crystal; system; method; remark; result
amorphous InGaZnO₄ with a low mass density of 5.53 g cm⁻³; "O atom (bonded to 3 In and 1 Ga; to 2 In and 1 Ga without the defect; 2.46 Å from the defect) at an O vacancy (charge 0; the missing O was bonded to 1 In and 2 Ga; nearest metals Ga at 1.5 Å, In at 1.7 Å, Ga at 2.5 Å, Zn at 3.3 Å and In at 3.4 Å)"; LAK on r2SCAN geometries; "such values missed their lab check; a learned potential made the glass"; nuclear quadrupole coupling constant C_Q of ¹⁷O -2.18 MHz
amorphous In-Ga-Zn-O (In:Ga:Zn = 2:1:1); "O atom (bonded to 2 In and 2 Zn; 3.09 Å from the defect) at an O vacancy holding one H (charge -1; as H on metal; the missing O was bonded to 2 In and 1 Ga; nearest metals In at 1.9 Å, Ga at 2.1 Å, In at 2.3 Å, Zn at 2.7 Å and Zn at 3.2 Å)"; r2SCAN; "such values missed their lab check; a learned potential made the glass; it may ionize in a larger cell; metals trap two of the electrons, and in HSE06 such forms are almost never as stable as charge +1"; "nuclear quadrupole coupling constant C_Q of ¹⁷O -1.32 MHz; EFG asymmetry parameter η 0.88"
amorphous In-Ga-Zn oxide (In:Ga:Zn = 4:2:3); O atom (bonded to 3 In and 1 Zn at 2.06 to 2.20 Å), defect-free, quenched sample 1; HSE06 on r2SCAN geometries; "such values missed their lab check; a learned potential made the glass"; nuclear quadrupole coupling constant C_Q of ¹⁷O 2.05 MHz
amorphous In-Ga-Zn-O (In:Ga:Zn = 3:1:2); "O atom (bonded to 3 In and 1 Zn; 3.32 Å from the defect) at an O vacancy holding one H (charge +1; as H on metal; the missing O was bonded to 3 In and 1 Zn; nearest metals Zn at 1.7 Å, In at 2.2 Å, In at 2.5 Å, In at 2.6 Å and In at 3.4 Å)"; r2SCAN; "such values missed their lab check; a learned potential made the glass; includes a lasting rearrangement of the glass"; "nuclear quadrupole coupling constant C_Q of ¹⁷O -1.34 MHz; EFG asymmetry parameter η 0.36"
amorphous In-Ga-Zn-O (In:Ga:Zn = 3:2:1); "O atom (neighbours Ga at 1.82 Å (which has 4 O), In at 2.11 Å (6 O), In at 2.21 Å (4 O); 2.77 Å from the defect) at interstitial H (charge -1; as H on metal; nearest metals In at 1.7 Å, Zn at 2.8 Å, In at 3.1 Å, Ga at 3.2 Å and Ga at 3.2 Å)"; LAK on r2SCAN geometries; "such values missed their lab check; a learned potential made the glass; usually not the lowest form at this charge; the sign means little, as η is near 1"; "nuclear quadrupole coupling constant C_Q of ¹⁷O -3.54 MHz; EFG asymmetry parameter η 0.89"
amorphous In-Ga oxide (In:Ga = 3:1); O atom (bonded to 4 In at 2.12 to 2.28 Å), defect-free, quenched sample 3; HSE06 on r2SCAN geometries; "such values missed their lab check; a learned potential made the glass"; nuclear quadrupole coupling constant C_Q of ¹⁷O -2.01 MHz
In-Ga-O in the amorphous phase (In:Ga at. ratio 1:1); O atom (bonded to 3 Ga at 1.86 to 1.97 Å), defect-free, quenched sample 2; LAK on r2SCAN geometries; "such values missed their lab check; a learned potential made the glass"; nuclear quadrupole coupling constant C_Q of ¹⁷O 4.71 MHz
In-Zn-O in the amorphous phase (In:Zn at. ratio 1:2); "O atom (bonded to 1 In and 3 Zn; 3.56 Å from the defect) at interstitial H (charge +1; as a hydroxyl; nearest metals Zn at 2.4 Å, Zn at 2.6 Å, Zn at 2.6 Å, In at 2.7 Å and Zn at 2.8 Å)"; HSE06 on r2SCAN geometries; "such values missed their lab check; a learned potential made the glass"; nuclear quadrupole coupling constant C_Q of ¹⁷O 3.16 MHz
amorphous In-Ga-Zn-O (In:Ga:Zn = 2:1:3); "O atom (bonded to 2 In and 2 Zn; 3.06 Å from the defect) at an O vacancy holding one H (charge -1; as H on metal; the missing O was bonded to 1 In, 2 Ga and 1 Zn; nearest metals Ga at 1.3 Å, In at 1.7 Å, Zn at 2.7 Å, Ga at 3.1 Å and Zn at 3.3 Å)"; HSE06 on r2SCAN geometries; "such values missed their lab check; a learned potential made the glass; metals trap two of the electrons, and in HSE06 such forms are almost never as stable as charge +1; the sign means little, as η is near 1"; nuclear quadrupole coupling constant C_Q of ¹⁷O -2.07 MHz
amorphous In-Ga-Zn-O (In:Ga:Zn = 1:4:1); O atom (bonded to 2 Ga and 1 Zn at 1.86 to 1.96 Å), defect-free, quenched sample 1; LAK on r2SCAN geometries; "such values missed their lab check; a learned potential made the glass"; nuclear quadrupole coupling constant C_Q of ¹⁷O 5.75 MHz
amorphous In-Ga-Zn-O (In:Ga:Zn = 1:2:1); O atom (bonded to 1 In, 1 Ga and 2 Zn at 1.94 to 2.35 Å), defect-free, quenched sample 1; LAK on r2SCAN geometries; "such values missed their lab check; a learned potential made the glass"; nuclear quadrupole coupling constant C_Q of ¹⁷O -2.36 MHz
amorphous In-Ga-Zn-O (In:Ga:Zn = 4:1:1); "O atom (bonded to 2 In and 2 Ga; 3.60 Å from the defect) at an O vacancy holding two H (charge 0; as two H on metals; the missing O was bonded to 2 In, 1 Ga and 1 Zn; nearest metals Ga at 2.0 Å, In at 2.4 Å, Zn at 2.4 Å, In at 2.5 Å and In at 3.2 Å)"; LAK on r2SCAN geometries; "such values missed their lab check; a learned potential made the glass"; nuclear quadrupole coupling constant C_Q of ¹⁷O 2.09 MHz
am-In₂O₃; "O atom (bonded to 3 In; 3.47 Å from the defect) at interstitial H (charge -1; as a hydroxyl; nearest metals In at 2.6 Å, In at 2.7 Å, In at 2.8 Å, In at 2.9 Å and In at 2.9 Å)"; r2SCAN; "such values missed their lab check; a learned potential made the glass; it may ionize in a larger cell; metals trap two of the electrons, and in HSE06 such forms are almost never as stable as charge +1; includes a lasting rearrangement of the glass"; "nuclear quadrupole coupling constant C_Q of ¹⁷O 4.04 MHz; EFG asymmetry parameter η 0.57"
am-Ga₂O₃; "O atom (bonded to 3 Ga; 3.18 Å from the defect) at an O vacancy (charge 0; the missing O was bonded to 3 Ga; nearest metals Ga at 1.5 Å, Ga at 1.6 Å, Ga at 2.2 Å, Ga at 3.4 Å and Ga at 3.5 Å)"; LAK on r2SCAN geometries; "such values missed their lab check; a learned potential made the glass"; nuclear quadrupole coupling constant C_Q of ¹⁷O 4.92 MHz
amorphous In-Ga-Zn-O (In:Ga:Zn = 2:2:1); "O atom (bonded to 3 In and 1 Ga; 3.80 Å from the defect) at interstitial H (charge -1; as a hydroxyl; nearest metals Ga at 2.7 Å, Zn at 2.7 Å, In at 2.9 Å, In at 2.9 Å and In at 3.1 Å)"; HSE06 on r2SCAN geometries; "such values missed their lab check; a learned potential made the glass; metals trap two of the electrons, and in HSE06 such forms are almost never as stable as charge +1"; nuclear quadrupole coupling constant C_Q of ¹⁷O 2.71 MHz
amorphous In-Ga-Zn oxide (In:Ga:Zn = 1:3:2); "O atom (bonded to 2 Ga and 1 Zn; 3.67 Å from the defect) at interstitial H (charge -1; as a hydroxyl; nearest metals Ga at 2.3 Å, Zn at 2.5 Å, Ga at 2.8 Å, Zn at 2.8 Å and Ga at 2.9 Å)"; r2SCAN; "such values missed their lab check; a learned potential made the glass; metals trap two of the electrons, and in HSE06 such forms are almost never as stable as charge +1"; "nuclear quadrupole coupling constant C_Q of ¹⁷O 4.70 MHz; EFG asymmetry parameter η 0.29"